First-principles data

RPBE on r2SCAN geometries predicts that vacancy-mediated migration of Pt in Si1 Ti1 (Pnma) (substituting for Ti, with an Ti vacancy partner, cell setting b < c < a, rich conditions bounded by the elemental phases or by spontaneous vacancy formation, other compounds neglected) (remark: the same calculation in r2SCAN missed its lab check; diffusion in real samples may be far faster) has a Q with thermal equilibrium vacancies (Ti-rich limit) of 5.66 eV and a Q with thermal equilibrium vacancies (Si-rich limit) of 4.19 eV.
optB86b-vdW on r2SCAN geometries predicts that vacancy-mediated migration of vanadium in Si3 Ti5 (P6$_{3}$/mcm) (Ti-substitutional, in a pair with V_Ti, rich limits at Δμ$_{i}$ = 0 or zero vacancy formation energy, whichever is reached first, without other compounds) (remark: the same calculation in r2SCAN missed its lab check; diffusion in real samples may be far faster) has a Q with thermal equilibrium vacancies (Ti-rich limit) of 5.82 eV and a Q with thermal equilibrium vacancies (Si-rich limit) of 4.58 eV.
PBEsol on r2SCAN geometries predicts that vacancy-mediated migration of Bi in Al3 Nb1 (I4/mmm) (Al-substitutional, in a pair with V_Al, rich limits at Δμ$_{i}$ = 0 or zero vacancy formation energy, whichever is reached first, without other compounds) (remark: the same calculation in r2SCAN missed its lab check; diffusion in real samples may be far faster) has a Q with thermal equilibrium vacancies (Nb-rich limit) of 1.94 eV and a Q with thermal equilibrium vacancies (Al-rich limit) of 2.50 eV.
PBEsol on r2SCAN geometries gives vacancy-mediated migration of Mn in Ni2 Si1 (Pnma) (at a Ni lattice site with a paired Ni vacancy, cell axes ordered b < a < c, rich limits bounded by the pure elements or by spontaneously forming vacancies, no competing compounds included) (remark: the same calculation in r2SCAN missed its lab check; diffusion in real samples may be far faster) a Q with thermal equilibrium vacancies (Ni-rich limit) of 2.49 eV and a Q with thermal equilibrium vacancies (Si-rich limit) of 1.56 eV.
RPBE on r2SCAN geometries gives vacancy-mediated migration of Fe in Ti (P6$_{3}$/mmc) (on the Ti sublattice, in a pair with one Ti vacancy) (remark: the same calculation in r2SCAN missed its lab check on differences between solutes; a lower path may be missing) an activation energy for diffusion including vacancy formation, thermal equilibrium vacancies of 2.65 eV and a diffusion activation energy at constant vacancy concentration of 0.56 eV.
DFT-r2SCAN gives vacancy-mediated migration of Ni in Al1 Sc1 (Pm-3m) (Al-substitutional, in a pair with V_Al, rich limits at Δμ$_{i}$ = 0 or zero vacancy formation energy, whichever is reached first, without other compounds) (remark: this method missed its lab check; the whole cell distorts, so it may depend on the cell's size; diffusion in real samples may be far faster) a Q with thermal equilibrium vacancies (Sc-rich limit) of 2.75 eV and a Q with thermal equilibrium vacancies (Al-rich limit) of 3.73 eV.
PBEsol on r2SCAN geometries gives vacancy-mediated migration of Nb in Al1 Rh1 (Pm-3m) (Al-substitutional, in a pair with V_Al, rich limits at Δμ$_{i}$ = 0 or zero vacancy formation energy, whichever is reached first, without other compounds) (remark: the same calculation in r2SCAN missed its lab check; diffusion in real samples may be far faster) a Q with thermal equilibrium vacancies (Rh-rich limit) of 2.86 eV and a Q with thermal equilibrium vacancies (Al-rich limit) of 4.79 eV.
DFT-r2SCAN gives vacancy-mediated migration of Sn in B2 Ti1 (P6/mmm) (Ti-substitutional, in a pair with V_Ti, rich limits at Δμ$_{i}$ = 0 or zero vacancy formation energy, whichever is reached first, without other compounds) (remark: this method missed its lab check; may not be converged with the cell's size; an upper bound; diffusion in real samples may be far faster) a Q with thermal equilibrium vacancies (Ti-rich limit) of 10.38 eV and a Q with thermal equilibrium vacancies (B-rich limit) of 7.02 eV.
optB86b-vdW on r2SCAN geometries gives Nb migration by the vacancy mechanism in Os (P63/mmc) (on Os's site, paired with a vacancy of Os) (remark: the same calculation in r2SCAN missed its lab check on differences between solutes) an activation energy for diffusion including vacancy formation, thermal equilibrium vacancies of 6.22 eV and a diffusion activation energy at constant vacancy concentration of 2.92 eV.
DFT-r2SCAN predicts that vacancy-mediated migration of K in C1 W2 (P-31m) (W-substitutional, in a pair with V_W, rich limits at Δμ$_{i}$ = 0 or zero vacancy formation energy, whichever is reached first, without other compounds) (remark: this method missed its lab check; diffusion in real samples may be far faster) has a Q with thermal equilibrium vacancies (W-rich limit) of 4.02 eV and a Q with thermal equilibrium vacancies (C-rich limit) of 3.98 eV.
DFT-r2SCAN predicts that vacancy-mediated migration of Au in Si2 Ti1 (Cmcm) (Si-site substitution plus Si vacancy, a < c < b cell convention, element-rich limits at the elemental phases or spontaneous vacancy onset, ignoring other compounds) (remark: this method missed its lab check; diffusion in real samples may be far faster) has a Q with thermal equilibrium vacancies (Ti-rich limit) of 1.26 eV and a Q with thermal equilibrium vacancies (Si-rich limit) of 1.97 eV.
RPBE on r2SCAN geometries gives Rh migration by the vacancy mechanism in RuSi (Pm-3m) (on Ru's site, paired with a vacancy of Ru, rich limits set by the pure elements or spontaneous vacancies, ignoring other compounds) (remark: the same calculation in r2SCAN missed its lab check; an upper bound; sensitive to the numerical settings; diffusion in real samples may be far faster) a Q with thermal equilibrium vacancies (Ru-rich limit) of 4.62 eV and a Q with thermal equilibrium vacancies (Si-rich limit) of 4.15 eV.
RPBE on r2SCAN geometries predicts that vacancy-mediated migration of Os in N1 V2 (P-31m) (at a V lattice site with a paired V vacancy, rich limits bounded by the pure elements or by spontaneously forming vacancies, no competing compounds included) (remark: the same calculation in r2SCAN missed its lab check; diffusion in real samples may be far faster) has a Q with thermal equilibrium vacancies (V-rich limit) of 4.81 eV and a Q with thermal equilibrium vacancies (N-rich limit) of 3.53 eV.
optB86b-vdW on r2SCAN geometries predicts that Ti migration by the vacancy mechanism in OsAl (Pm-3m) (on Al's site, paired with a vacancy of Al, rich limits set by the pure elements or spontaneous vacancies, ignoring other compounds) (remark: the same calculation in r2SCAN missed its lab check; diffusion in real samples may be far faster) has a Q with thermal equilibrium vacancies (Os-rich limit) of 6.44 eV and a Q with thermal equilibrium vacancies (Al-rich limit) of 7.18 eV.
optB86b-vdW on r2SCAN geometries gives vacancy-mediated migration of Ni in N1 Ta1 (P-62m) (Ta-substitutional, in a pair with V_Ta, rich limits at Δμ$_{i}$ = 0 or zero vacancy formation energy, whichever is reached first, without other compounds) (remark: the same calculation in r2SCAN missed its lab check; may not be converged with the cell's size; diffusion in real samples may be far faster) a Q with thermal equilibrium vacancies (Ta-rich limit) of 6.18 eV and a Q with thermal equilibrium vacancies (N-rich limit) of 3.49 eV.
DFT-r2SCAN gives vacancy-mediated migration of Ir in N1 Nb1 (P-6m2) (Nb-substitutional, in a pair with V_Nb, rich limits at Δμ$_{i}$ = 0 or zero vacancy formation energy, whichever is reached first, without other compounds) (remark: this method missed its lab check; diffusion in real samples may be far faster) a Q with thermal equilibrium vacancies (Nb-rich limit) of 5.55 eV and a Q with thermal equilibrium vacancies (N-rich limit) of 2.89 eV.